Compound & Symmetry & Functional & E$_{f}$ [eV per atom] & experiment \\
\hline
CoNiBe$_{2}$ & Fm$\bar{3}$m, No. 225 & PBEsol & -0.43 & - \\
KTlCu$_{2}$O$_{2}$ & Imm2, No. 44 & r2SCAN & -0.84 & - \\
LiSbS$_{2}$ & R$\bar{3}$m, No. 166 & r2SCAN & -0.73 & - \\
LuZrCN & R3m, No. 160 & r2SCAN & -1.44 & - \\
Cs$_{3}$TlCl$_{4}$ & R3m, No. 160 & r2SCAN & -1.97 & - \\
Li2TaN2 & P-3m1 & r2SCAN & -0.99 & - \\
ordered Hg$_{0.5}$Cd$_{0.5}$I$_{2}$ & P$\bar{4}$m2, No. 115 & rev-vdW-DF2 & -0.40 & - \\
KMg$_{2}$Zn$_{2}$As$_{3}$ & R$\bar{3}$m, No. 166 & r2SCAN & -0.64 & - \\
K$_{2}$SiTe$_{3}$ & Cmc2$_{1}$, No. 36 & r2SCAN+rVV10 & -0.69 & - \\
TlCa$_{2}$BiS$_{4}$ & Cmmm, No. 65 & r2SCAN+rVV10 & -1.46 & - \\
Pd$_{3}$GaAl$_{5}$ & P3m1, No. 156 & r2SCAN & -0.60 & - \\
MgHgIn & I4mm & r2SCAN & -0.13 & - \\
HfMoSb$_{4}$ & Cm, No. 8 & r2SCAN & -0.24 & - \\
Zr2N2S & P63/mmc & r2SCAN & -1.98 & - \\
RbBiTi$_{2}$O$_{6}$ & Amm2, No. 38 & r2SCAN & -2.66 & - \\
PdHg$_{4}$ & Im$\bar{3}$m, No. 229 & r2SCAN+rVV10 & -0.12 & - \\
tetragonal PdAgRb2I5 & P4/mmm, #123 & r2SCAN+rVV10 & -0.86 & - \\
RbTa$_{3}$Te$_{3}$ & P2$_{1}$/m, No. 11 & r2SCAN+rVV10 & -0.54 & - \\
LiAs$_{3}$O$_{4}$Cl$_{2}$ & Pc, No. 7 & r2SCAN+rVV10 & -1.38 & - \\
Os$_{2}$AlSi & Pmma, No. 51 & r2SCAN & -0.46 & - \\
Ca$_{2}$HfP$_{2}$Br$_{2}$ & R$\bar{3}$m, No. 166 & r2SCAN+rVV10 & -1.78 & - \\
CaI$_{2}$ & P$\bar{3}$m1, No. 164 & HSE06+D3 & -1.82 & formation enthalpy = -533 kJ/mol (hexagonal, 298 K) \\
Zr3Pb & I4/mmm & r2SCAN & -0.21 & - \\
beta-SeO$_{2}$ & - & r2SCAN+rVV10 & -0.75 & SeO2 (P42/mbc): formation enthalpy = -225.4 kJ/mol (298 K) \\
Th$_{2}$CN & R$\bar{3}$m, No. 166 & r2SCAN & -1.10 & - \\
SrMgBiH & P$\bar{3}$m1, No. 164 & PBEsol & -0.56 & - \\
Cd5(BO3)3Br & Cm & LDA & -1.84 & - \\
ThRh$_{3}$B$_{2}$ & P6/mmm, No. 191 & r2SCAN+rVV10 & -0.76 & - \\
BaNbO$_{2}$N & P4mm, No. 99 & r2SCAN & -2.52 & - \\
BaTiSi3O9 & P63 & r2SCAN+rVV10 & -3.20 & - \\
ZnSb$_{2}$ & P2$_{1}$2$_{1}$2$_{1}$, No. 19 & r2SCAN+rVV10 & 0.03 & - \\
HfO(ClO$_{2}$)$_{2}$ & C222, No. 21 & r2SCAN & -1.11 & - \\